First-principles data

We ran r²SCAN on an O atom (bonded to 1 In and 2 Ga; 2.92 Å from the defect) at an O vacancy (charge +2; the missing O was bonded to 1 In, 2 Ga and 1 Zn; nearest metals In at 2.3 Å, Ga at 2.3 Å, Ga at 2.4 Å, Zn at 2.9 Å and Ga at 3.0 Å) in amorphous In-Ga-Zn oxide (In:Ga:Zn = 3:2:1) (remark: not checked against measurements; a learned potential made the glass; without the cell's charged background, about 0.2 eV higher per unit of positive charge; with the core hole its sign may differ) and found that its initial-state O 1s binding-energy shift (relative to its element's mean in the defect-free film) is 0.47 eV and its initial-state O 1s binding-energy shift (relative to the same atom without the defect) is 0.17 eV.